DFT results

TaNiS$_2$ [P6$_3$mc], no spin | r2SCAN | shear modulus: 78.5 GPa | Young's modulus: 201 GPa
Pd$_3$Ni$_2$Co$_3$Mn$_8$ [Pm$\bar{3}$m] | r2SCAN | volume: 13 Å³/atom
FeCrVO7 [C2/m] | r2SCAN+U | density: 3.12 g/cm³ | energy above competing phases: 24 meV/atom
Na2BiO2Cl [P2/c] | HSE06+D3 | net magnetic moment: 0.0 μB/atom